When V4W5Mo (space group P4/mmm) is calculated with r²SCAN, the avg. Bader vol. (V) is 10.2 Å3, the avg. Bader vol. (W) is 18.3 Å3 and the avg. Bader vol. (Mo) is 14.7 Å3.
When AgV2O6H (space group C2/c) is calculated with r²SCAN, the avg. Bader vol. (Ag) is 19.5 Å3, the avg. Bader vol. (V) is 7.6 Å3, the avg. Bader vol. (O) is 16.4 Å3 and the avg. Bader vol. (H) is 1.2 Å3.
We ran r²SCAN on Cu5Au6Zn (space group P2/m) and found that its avg. Bader vol. (Cu) is 11.1 Å3, its avg. Bader vol. (Au) is 18.4 Å3 and its avg. Bader vol. (Zn) is 10.9 Å3.
When ZnIn5 (space group P-6m2, hexagonal) is calculated with r²SCAN, the avg. Bader vol. (Zn) is 19.1 Å3 and the avg. Bader vol. (In) is 25.7 Å3.